Relaxed structures from a DFT study of N on O's site next to Si on Al's site in LaAlO3 (R-3c)

They can include metastable forms, forms that only their symmetry keeps from distorting, and reference structures, such as a clean host or a free molecule. Many lattices were held, and may come from another functional. Learned potentials proposed many of the starting structures, and made any amorphous part.

A supercell with the defect (15 Al, 16 La, 1 N, 47 O and 1 Si atoms, charge +1, net moment 1 μB), relaxed in r2SCAN:
80
Lattice="0 -6.1994 8.7408 -5.3688 3.0997 8.7408 -5.3688 -3.0997 -8.7408" pbc="T T T"
Al -5.369 -3.097 -8.736
La -5.365 -3.098 -5.46
Al -5.367 -6.196 -4.368
Al -2.687 -1.55 -4.367
O -5.367 -4.556 -3.411
O -4.079 -2.201 -3.252
O -6.768 -2.263 -3.167
Al -5.368 -3.102 -2.185
O -3.977 -3.94 -1.194
La -5.368 -6.201 -1.095
O -6.658 -4.005 -1.114
La -8.059 -1.548 -1.09
La -2.683 -1.549 -1.088
O -5.37 -1.639 -0.965
Al -2.685 -4.645 0.004
Al -5.37 -0.005 0.001
O -5.369 -7.652 0.959
O -8.037 -3.006 0.978
O -2.69 -3.002 0.97
O -4.084 -5.297 1.124
La -5.364 -3.103 1.068
O -6.756 -0.66 1.136
O -1.396 -0.642 1.125
O -6.766 -5.361 1.216
O -9.448 -0.706 1.208
O -4.079 -0.716 1.206
Al -5.369 -6.204 2.18
Al -2.684 -1.55 2.183
Al -8.059 -1.541 2.188
O -3.977 -7.023 3.172
O -6.589 -2.413 3.23
O -1.299 -2.389 3.173
O -6.647 -7.09 3.264
La -8.075 -4.662 3.277
La -2.662 -4.664 3.271
O -9.323 -2.454 3.259
O -4.021 -2.525 3.26
La -5.352 0.05 3.251
O -8.043 -0.098 3.412
O -2.71 -0.103 3.414
O -5.37 -4.677 3.453
Al -8.054 -7.744 4.376
Si -5.368 -3.122 4.357
O -8.052 -6.102 5.335
O -2.702 -6.091 5.334
N -5.362 -1.549 5.303
O -6.719 -3.775 5.422
La -5.377 -6.222 5.478
O -4.149 -3.767 5.527
O -1.411 -3.746 5.488
La -8.06 -1.55 5.481
La -2.659 -1.533 5.46
O -4.088 0.927 5.492
O -9.439 -3.807 5.575
O -6.762 0.836 5.574
Al -8.054 -4.659 6.555
Al -2.679 -4.652 6.562
Al -5.372 0.019 6.567
O -6.661 -5.484 7.544
O -1.292 -5.49 7.541
O -3.98 -0.841 7.526
O -9.341 -5.547 7.629
O -3.985 -5.533 7.614
O -6.656 -0.885 7.648
La -5.385 -3.106 7.696
O -8.031 -3.188 7.761
O -2.701 -3.195 7.77
O -5.368 1.462 7.79
Al -2.684 -1.552 8.741
O -5.37 -4.567 9.721
La -8.063 -4.654 9.833
La -2.671 -4.65 9.828
O -4.09 -2.194 9.848
La -5.373 0.008 9.834
O -6.767 -2.268 9.944
Al -5.369 -3.092 10.932
O -3.965 -3.932 11.902
O -6.655 -3.994 12.004
O -5.367 -1.639 12.154
La -5.367 -3.096 14.214

A supercell with the defect (15 Al, 16 La, 1 N, 47 O and 1 Si atoms, charge +1, net moment 1 μB), relaxed in HSE06:
80
Lattice="0 -6.1994 8.7408 -5.3688 3.0997 8.7408 -5.3688 -3.0997 -8.7408" pbc="T T T"
Al -5.369 -3.097 -8.736
La -5.364 -3.096 -5.459
Al -5.367 -6.196 -4.369
Al -2.686 -1.55 -4.366
O -5.373 -4.536 -3.44
O -4.101 -2.171 -3.257
O -6.79 -2.25 -3.133
Al -5.368 -3.102 -2.185
O -3.957 -3.953 -1.228
La -5.367 -6.198 -1.096
O -6.638 -4.035 -1.11
La -8.059 -1.548 -1.09
La -2.685 -1.548 -1.089
O -5.364 -1.66 -0.936
Al -2.684 -4.644 0.004
Al -5.37 -0.005 0.001
O -5.374 -7.632 0.929
O -2.696 -2.981 0.941
O -8.04 -2.985 0.95
O -4.105 -5.268 1.12
La -5.363 -3.103 1.072
O -6.775 -0.632 1.136
O -1.415 -0.612 1.123
O -6.786 -5.351 1.247
O -9.467 -0.691 1.241
O -4.097 -0.702 1.238
Al -5.369 -6.206 2.176
Al -8.061 -1.54 2.188
Al -2.683 -1.549 2.181
O -3.956 -7.035 3.138
O -1.283 -2.403 3.142
O -6.568 -2.429 3.204
La -5.348 0.054 3.248
O -6.626 -7.119 3.267
La -8.074 -4.661 3.277
La -2.663 -4.664 3.271
O -4.006 -2.557 3.263
O -9.305 -2.481 3.26
O -8.038 -0.119 3.442
O -2.705 -0.124 3.441
O -5.365 -4.696 3.484
Al -8.055 -7.744 4.376
Si -5.367 -3.127 4.354
O -8.059 -6.082 5.305
O -2.709 -6.071 5.307
N -5.364 -1.535 5.276
O -6.735 -3.747 5.417
La -5.378 -6.22 5.479
O -1.428 -3.72 5.486
La -8.058 -1.555 5.48
La -2.657 -1.535 5.459
O -4.11 0.957 5.486
O -9.455 -3.792 5.606
O -4.172 -3.746 5.555
O -6.784 0.848 5.608
Al -8.055 -4.661 6.556
Al -2.677 -4.653 6.562
Al -5.373 0.024 6.569
O -6.644 -5.5 7.513
O -1.274 -5.504 7.51
O -3.96 -0.853 7.49
O -9.322 -5.577 7.631
O -3.967 -5.561 7.615
La -5.385 -3.103 7.694
O -6.634 -0.916 7.651
O -8.024 -3.21 7.788
O -2.697 -3.215 7.796
O -5.362 1.442 7.82
Al -2.685 -1.551 8.74
O -5.377 -4.548 9.693
La -8.061 -4.654 9.831
La -2.671 -4.65 9.827
O -4.111 -2.165 9.843
La -5.374 0.007 9.835
O -6.786 -2.255 9.975
Al -5.368 -3.092 10.931
O -3.944 -3.946 11.867
O -6.635 -4.022 12.009
O -5.36 -1.659 12.182
La -5.368 -3.095 14.214

A supercell with the defect (15 Al, 16 La, 1 N, 47 O and 1 Si atoms, charge +1, net moment 1 μB), relaxed in PBEsol:
80
Lattice="0 -6.1994 8.7408 -5.3688 3.0997 8.7408 -5.3688 -3.0997 -8.7408" pbc="T T T"
Al -5.369 -3.097 -8.737
La -5.364 -3.096 -5.463
Al -5.367 -6.195 -4.368
Al -2.688 -1.549 -4.369
O -5.365 -4.522 -3.46
O -4.086 -2.158 -3.23
O -6.777 -2.233 -3.135
Al -5.368 -3.103 -2.186
O -3.971 -3.972 -1.224
La -5.365 -6.199 -1.099
O -6.65 -4.048 -1.134
La -8.061 -1.546 -1.091
La -2.685 -1.546 -1.091
O -5.371 -1.673 -0.917
Al -2.687 -4.646 0.003
Al -5.37 -0.004 0.003
O -5.367 -7.62 0.913
O -8.029 -2.973 0.931
O -2.692 -2.969 0.924
O -4.09 -5.259 1.144
La -5.365 -3.106 1.071
O -1.398 -0.605 1.149
O -6.773 -5.334 1.243
O -9.45 -0.673 1.233
O -4.083 -0.68 1.236
O -6.76 -0.619 1.161
Al -5.369 -6.203 2.179
Al -8.059 -1.541 2.188
Al -2.684 -1.548 2.184
O -3.97 -7.052 3.143
O -1.301 -2.425 3.147
O -6.64 -7.127 3.246
O -4.022 -2.555 3.24
O -9.324 -2.493 3.23
O -6.594 -2.448 3.199
La -8.077 -4.661 3.275
La -2.663 -4.662 3.269
La -5.351 0.042 3.265
O -5.372 -4.707 3.497
O -8.048 -0.131 3.46
O -2.709 -0.134 3.459
Al -8.053 -7.745 4.375
Si -5.368 -3.116 4.36
O -8.052 -6.07 5.288
O -2.697 -6.059 5.288
N -5.357 -1.524 5.268
O -6.719 -3.738 5.448
La -5.379 -6.222 5.481
O -4.146 -3.745 5.549
O -1.41 -3.709 5.514
La -8.05 -1.551 5.479
La -2.663 -1.536 5.465
O -4.095 0.962 5.507
O -9.438 -3.772 5.599
O -6.769 0.873 5.601
Al -8.055 -4.659 6.555
Al -2.678 -4.653 6.562
Al -5.372 0.014 6.561
O -6.658 -5.519 7.516
O -1.29 -5.522 7.517
O -3.973 -0.864 7.504
O -9.339 -5.585 7.605
O -3.982 -5.574 7.59
O -6.65 -0.925 7.623
La -5.383 -3.099 7.688
O -8.03 -3.222 7.807
O -2.71 -3.226 7.813
O -5.37 1.429 7.833
Al -2.682 -1.553 8.742
O -5.369 -4.533 9.672
La -8.059 -4.656 9.834
La -2.672 -4.653 9.83
La -5.374 0.007 9.836
O -4.096 -2.153 9.87
O -6.77 -2.233 9.969
Al -5.369 -3.094 10.931
O -3.958 -3.965 11.872
O -6.652 -4.034 11.979
O -5.368 -1.674 12.202
La -5.369 -3.097 14.217

A supercell with the defect (15 Al, 16 La, 1 N, 47 O and 1 Si atoms, charge +1, net moment 1 μB), relaxed in RPBE:
80
Lattice="0 -6.1994 8.7408 -5.3688 3.0997 8.7408 -5.3688 -3.0997 -8.7408" pbc="T T T"
Al -5.369 -3.098 -8.737
La -5.365 -3.097 -5.461
Al -5.367 -6.195 -4.368
Al -2.688 -1.549 -4.369
O -5.367 -4.531 -3.446
O -4.091 -2.168 -3.245
O -6.781 -2.244 -3.138
Al -5.368 -3.103 -2.186
O -3.965 -3.958 -1.222
La -5.366 -6.2 -1.097
O -6.645 -4.037 -1.121
La -8.06 -1.547 -1.09
La -2.684 -1.548 -1.09
O -5.368 -1.663 -0.931
Al -2.686 -4.646 0.003
Al -5.37 -0.004 0.002
O -5.37 -7.63 0.927
O -8.033 -2.984 0.946
O -2.694 -2.979 0.938
O -4.096 -5.267 1.131
La -5.364 -3.104 1.069
O -6.766 -0.63 1.146
O -1.405 -0.615 1.134
O -6.778 -5.345 1.241
O -9.457 -0.687 1.232
O -4.088 -0.694 1.232
Al -5.369 -6.202 2.179
Al -8.059 -1.541 2.189
Al -2.684 -1.549 2.183
O -3.965 -7.039 3.146
O -1.293 -2.411 3.148
O -9.317 -2.484 3.246
O -6.587 -2.429 3.204
O -6.634 -7.117 3.259
La -8.077 -4.662 3.276
La -2.662 -4.663 3.27
O -4.013 -2.544 3.254
La -5.351 0.043 3.263
O -8.045 -0.121 3.445
O -2.704 -0.124 3.444
O -5.369 -4.697 3.482
Al -8.053 -7.745 4.374
Si -5.368 -3.116 4.361
O -8.056 -6.08 5.302
O -2.701 -6.069 5.302
N -5.36 -1.531 5.282
O -6.727 -3.746 5.435
La -5.378 -6.222 5.479
O -4.152 -3.755 5.55
O -1.417 -3.718 5.498
La -8.051 -1.55 5.478
La -2.664 -1.535 5.462
O -4.101 0.95 5.493
O -9.445 -3.786 5.598
O -6.775 0.855 5.598
Al -8.055 -4.659 6.556
Al -2.678 -4.652 6.562
Al -5.372 0.012 6.56
O -6.652 -5.506 7.518
O -1.283 -5.509 7.517
O -3.967 -0.854 7.504
O -9.332 -5.576 7.62
O -3.976 -5.563 7.604
O -6.644 -0.917 7.637
La -5.384 -3.101 7.69
O -8.029 -3.212 7.794
O -2.705 -3.217 7.8
O -5.367 1.438 7.819
Al -2.683 -1.553 8.742
O -5.372 -4.543 9.687
La -8.061 -4.655 9.833
La -2.673 -4.652 9.829
La -5.373 0.008 9.835
O -4.101 -2.163 9.857
O -6.777 -2.247 9.968
Al -5.369 -3.094 10.931
O -3.953 -3.952 11.874
O -6.646 -4.024 11.994
O -5.365 -1.664 12.188
La -5.368 -3.096 14.215
